First-principles data

formula & space group & system & theory & remark & defect formation energy [eV] \\
\hline
intermetallic LaYRu4 & F-43m, No. 216 & neutral ruthenium-on-yttrium antisite defect, supercell size: 24 atoms, reference: pure elements & optPBE-vdW & doubtful: it includes the strain energy of another functional's geometry & 3.25 \\
intermetallic ZrAuInSn & Pmmm, No. 47 & neutral zirconium monovacancy, supercell size: 32 atoms, reference: pure elements & r²SCAN & - & 1.17 \\
yttrium iridium oxide Y6IrO12 & R-3, No. 148 & neutral oxygen self-interstitial, supercell size: 38 atoms, reference: pure elements & LDA & doubtful: it includes the strain energy of another functional's geometry & 0.39 \\
IrPt7 & Fm-3m & neutral Pt-on-Ir antisite, 32-atom cell, Ir-rich & r²SCAN & doubtful & -0.56 \\
intermetallic Ca6Pd5Ag & Cmmm, No. 65 & neutral palladium monovacancy (site 3 of 3), supercell size: 36 atoms, reference: pure elements & PET-OMat-S (machine-learned potential) & - & 1.17 \\
Mg3ScNi4 & P4/mmm & neutral Mg vacancy (next to 5 Mg, 8 Ni and 1 Sc), 32-atom cell, from the pure elements & r²SCAN & - & 2.26 \\
Cd5HgSe4Te2 & Cm, No. 8 & neutral tellurium self-interstitial, supercell size: 36 atoms, reference: pure elements & HSE06 & - & 1.84 \\
intermetallic Ca5Mg4Y & P4/mmm, No. 123 & neutral yttrium monovacancy, supercell size: 40 atoms, reference: pure elements & mBEEF & doubtful: it includes the strain energy of another functional's geometry & 0.85 \\
La2AuAl6Ge4 & R-3m & neutral Au vacancy, 52-atom cell, from the pure elements & PET-OMAD-S (machine-learned potential) & - & 2.96 \\
Cd6SSe4Te & Cm, No. 8 & neutral sulfur-on-selenium antisite defect (site 1 of 4), supercell size: 36 atoms, reference: pure elements & r²SCAN-L & doubtful: it includes the strain energy of another functional's geometry & -0.16 \\
Ga7P2As2Sb3 & Cm & neutral Sb vacancy (site 1 of 3), 42-atom cell, from the pure elements & MACE-MPA-0 (machine-learned potential) & - & 1.46 \\
Ta2WMoN4 & P3m1 & neutral W-on-Ta antisite (site 2 of 2), 32-atom cell, from the pure elements & GAM & doubtful: it includes the strain energy of another functional's geometry & 1.48 \\
calcium platinum silicide Ca3Pt4Si2 & C2/m, No. 12 & neutral platinum monovacancy (9-fold site), supercell size: 27 atoms, reference: pure elements & MACE-MPA-0 (machine-learned potential) & doubtful: it relaxed to a cell whose proportions differ from the given one's by over 8% & 1.91 \\
K2TeBr4I2 & C2/m & neutral K vacancy, 36-atom cell, from the pure elements & HSE06 & doubtful: it includes the strain energy of another functional's geometry & 4.49 \\
Y8P4Se3 & C2/m, No. 12 & neutral phosphorus monovacancy (site 3 of 3), supercell size: 30 atoms, reference: pure elements & MACE-MPA-0 (machine-learned potential) & - & 3.66 \\
sodium manganese nickel oxide Na2MnNiO4 & P2/m, No. 10 & neutral manganese monovacancy, supercell size: 32 atoms, reference: pure elements & r²SCAN & - & 6.51 \\
Pd2SnSe3 & P-3 & neutral Ne interstitial, 36-atom cell, from the pure elements & HSE06 & doubtful: it includes the strain energy of another functional's geometry & 1.66 \\
hafnium titanium germanide HfTiGe & P4/nmm, No. 129 & neutral germanium-on-titanium antisite defect, supercell size: 24 atoms, reference: pure elements & PET-OMat-S (machine-learned potential) & - & 0.33 \\
Ga3AlN2P2 & Amm2 & neutral Al-on-Ga antisite (site 2 of 2), 32-atom cell, from the pure elements & optB86b-vdW & doubtful: it includes the strain energy of another functional's geometry & -1.13 \\
lanthanum rhodium germanide La2Rh3Ge & R-3m, No. 166 & neutral boron interstitial, supercell size: 24 atoms, reference: pure elements & HSE06 & doubtful: it includes the strain energy of another functional's geometry & 1.84 \\
Pd2AgSe4 & Fd-3m & neutral Ag-on-Pd antisite, 56-atom cell, from the pure elements & MACE-MPA-0 (machine-learned potential) & - & 1.11 \\
ScIn2GaO6 & Cm & neutral O vacancy (next to 3 In and 2 Sc), 30-atom cell, from the pure elements & HSE06 & doubtful: it includes the strain energy of another functional's geometry & 4.62 \\
copper iridium sulfide CuIrS2 & P21/m, No. 11 & neutral iridium-on-sulfur antisite defect (site 2 of 2), supercell size: 32 atoms, reference: pure elements & LDA & doubtful: it includes the strain energy of another functional's geometry & 4.17 \\
rubidium potassium gold antimonide RbKAuSb & Ama2, No. 40 & neutral potassium monovacancy, supercell size: 32 atoms, reference: pure elements & PET-OMat-S (machine-learned potential) & - & 0.87 \\